DFT (LDA) gives the (10-10) surface of LiCaP (P-62m) (6.0 Å film) (remark: doubtful: it includes the strain energy of another functional's geometry) a surface energy per unit area of 1.18 J m-2.
PET-MAD-S 1.6 (machine-learned potential) gives the C54-TiSi2 (001) surface (10.7 Å slab) a surface energy per unit area of 1.95 J m-2.
PBE+D3 predicts that the monoclinic CdSnO3 (100) surface (C2/m, monoclinic) (17.4 Å slab) (remark: doubtful: it includes the strain energy of another functional's geometry) has a surface energy per unit area of 0.97 J m-2.
RPBE gives the tetragonal Li2LuCl5 (100) surface (I4/m, tetragonal) (12.1 Å slab) (remark: doubtful: it includes the strain energy of another functional's geometry) a surface energy per unit area of 0.28 J m-2.
DFT-PBE gives the (010) surface of CdHgZnTe3 (Imm2) (9.2 Å film) a surface energy per unit area of 0.17 J m-2.
MACE-MPA-0 (machine-learned potential) predicts that the hexagonal HfReSi (10-10) surface (P-62m, hexagonal) (12.0 Å slab) has a surface energy per unit area of 2.78 J m-2.
PET-OMat-S (machine-learned potential) gives the tetragonal LiCuH2 (110) surface (I-42d, tetragonal) (9.0 Å slab) a surface energy per unit area of 0.59 J m-2.
vdW-DF-cx gives the hexagonal LiHg3 (0001) surface (P6_3/mmc, hexagonal) (9.6 Å slab) (remark: doubtful: it includes the strain energy of another functional's geometry) a surface energy per unit area of 0.63 J m-2.